DFT results

stishovite (SiO2), neutral carbon at an interstitial site, 24-atom cell, O-rich growth conditions
functional: revPBE+D3(BJ)
remark: doubtful: it includes the strain energy of another functional's geometry
defect formation energy: 9.30 eV

SrRuBi2 (#12), neutral vacancy on the ruthenium sublattice, 32-atom cell, μi = μi(pure element)
functional: DFT (PBEsol)
remark: doubtful
defect formation energy: -0.38 eV

Ge5SiN8 (#82), neutral vacancy on the germanium sublattice (site 1 of 2), 28-atom cell, μi = μi(pure element)
functional: r2SCAN meta-GGA
remark: doubtful: it includes the strain energy of another functional's geometry
defect formation energy: 7.92 eV

Sn2S3Se (#46), neutral hydrogen at an interstitial site, 24-atom cell, μi = μi(pure element)
functional: SCAN
remark: doubtful: it includes the strain energy of another functional's geometry
defect formation energy: 0.52 eV

HgZnSeTe (#160), neutral tellurium self-interstitial, 28-atom cell, μi = μi(pure element)
functional: PET-OMat-S (machine-learned potential)
defect formation energy: 1.80 eV

chalcopyrite MgSiAs2, neutral silicon-on-arsenic antisite, 32-atom cell, μi = μi(pure element)
functional: r2SCAN meta-GGA
remark: doubtful: it includes the strain energy of another functional's geometry
defect formation energy: 1.97 eV

InAl3NAs3 (#8), neutral indium-on-arsenic antisite (site 1 of 2), 32-atom cell, μi = μi(pure element)
functional: DFT (PBEsol)
defect formation energy: 2.29 eV

zinc-blende AlP (#216), neutral lithium at an interstitial site, 32-atom cell, P-rich growth conditions
functional: vdW-DF-cx
remark: doubtful: it includes the strain energy of another functional's geometry
defect formation energy: 0.59 eV

PbSiCTe, neutral tellurium-on-lead antisite in a sheet, 36-atom cell, μi = μi(pure element)
functional: MACE-MPA-0 (machine-learned potential)
defect formation energy: 0.12 eV

RuNiAl3 (#107), neutral vacancy on the aluminum sublattice (next to 2 Al, 4 Ni and 4 Ru), 25-atom cell, μi = μi(pure element)
functional: r2SCAN meta-GGA
remark: doubtful: it includes the strain energy of another functional's geometry
defect formation energy: 3.43 eV

NbNi3 (#59), neutral vacancy on the nickel sublattice (site 2 of 2), 32-atom cell, Ni-rich growth conditions
functional: r2SCAN meta-GGA
remark: doubtful: it includes the strain energy of another functional's geometry
defect formation energy: 1.79 eV

LaIrSi3 (#107), neutral vacancy on the silicon sublattice (5-fold site), 45-atom cell, μi = μi(pure element)
functional: PET-OMAD-S (machine-learned potential)
defect formation energy: 1.99 eV

spinel MgRh2O4, neutral vacancy on the magnesium sublattice, 28-atom cell, μi = μi(pure element)
functional: PET-OMat-S (machine-learned potential)
defect formation energy: 4.33 eV

HfTiB4 (#191), neutral vacancy on the titanium sublattice, 24-atom cell, μi = μi(pure element)
functional: DFT (PBEsol)
defect formation energy: 6.02 eV

PbCdSe2 (#166), neutral vacancy on the cadmium sublattice, 28-atom cell, μi = μi(pure element)
functional: DFT-LDA
remark: doubtful: it includes the strain energy of another functional's geometry
defect formation energy: 2.05 eV

W2Se3Te (#156), neutral vacancy on the tungsten sublattice (next to 6 Se), 24-atom cell, μi = μi(pure element)
functional: PBE+D3(BJ)
defect formation energy: 4.76 eV